DFT results

formula; symmetry; case; theory; remark; result; observed
AlAg3; Pm-3m, cubic; -; optB88-vdW; doubtful; ΔE_mix vs. Fm-3m Ag and Fm-3m Al -22.54 meV per atom; -
wurtzite ZnS; P63mc, hexagonal; (10-10) face, slab thickness = 9.7 Å; DFT (LDA); -; conduction band minimum below the vacuum level 3.80 eV; ZnS (cubic, F-43m): electron affinity 3.9 eV (298 K)
WMo2Se6; Cm, monoclinic; -; PET-OMat-S+D3(BJ) (machine-learned potential); -; bulk elastic modulus 55 GPa; -
Cu2Au7Zn3; P-62m, hexagonal; -; DFT-PBE; -; formation energy -0.07 eV atom⁻¹; -
Ni8SnGeSi6; Amm2, orthorhombic; -; DFT (LDA); doubtful: it includes the strain energy of another functional's geometry; energy relative to the composition-weighted average of Ni4GeSi3 and Ni4SnSi3 in their Pmm2 forms 4.376 meV per atom; -
4H-SiC; P63mc; N substituting for C (site 2 of 2), 2.78% N; DFT-r2SCAN; -; "unit-cell parameter a 3.074 Å; lattice constant c 10.07 Å; average nearest-neighbor distance at the 4-coordinate dopant site 1.911 Å; change in cell volume per atom -0.279 %"; -
CuSnAs2; I-42d, tetragonal; (110) face, slab thickness = 8.2 Å; rev-vdW-DF2; -; work function Φ 4.95 eV; -
TaWS2Se2; P3m1, trigonal; -; PBE+D3(BJ); -; "unit-cell parameter a 3.289 Å; lattice constant c 12.38 Å"; -
Sc3InN4; C2/m, monoclinic; (010) face, slab thickness = 4.8 Å; DFT-PBE; doubtful: it includes the strain energy of another functional's geometry; surface energy σ 2.53 J m-2; -
TaNb2N3; P-62m; neutral Ta vacancy, 36-atom cell, from the pure elements; PET-OMat-S (machine-learned potential); -; E_f 2.87 eV; -
In2TeSe; R3m, rhombohedral; sheet, N = 2 layers; r²SCAN+D3(BJ); -; calculated min. direct gap 1.294 eV; -
InSc2N3; P3m1, trigonal; (11-20) face, slab thickness = 5.2 Å; DFT (LDA); -; conduction band minimum below the vacuum level 3.37 eV; -